Simulation summary

Crystal  Symmetry  System  Functional  Result
intermetallic Sr2CdBi2  Cmc2_1  -  r²SCAN  compression modulus 30 GPa
intermetallic La4Zn2Mg  R-3m  -  r2SCAN+SOC  DOS within ~0.2 eV of EF 1.075 states/eV per atom
Mg2Zn3O5  Imm2  -4.5% biaxial strain in the (001) plane  GGA-PBEsol  energy relative to the unstrained structure 17.40 meV per atom; half-trace of the in-plane stress tensor (compression negative) -5.453 GPa
beryllium manganese telluride BeMn3Te4  P-4m2  -  GGA-PBEsol  average electron effective mass 4.91 m₀